Computed values

We ran revPBE on a (100)-oriented surface of ordered PdGe0.5Si0.5 (Pmn2_1, No. 31) (6.9 Å slab) and found that its work function Φ is 4.32 eV.

We ran PBEsol on a (001)-oriented surface of NiIrGe (P4/nmm, No. 129) (12.2 Å slab) and found that its work function Φ is 4.96 eV.

We ran PBE on a (010)-oriented surface of ZrTiW2N2 (Amm2, No. 38) (10.6 Å slab) (remark: doubtful: the cells may differ in a second way, such as a distortion that only some of them made, so their differences needn't come from the stated change) and found that its work function Φ is 4.23 eV.

When the (100) surface of ZrTiSi2 (Pmn21) (5.6 Å film) is calculated with PBE, the work function Φ is 3.87 eV.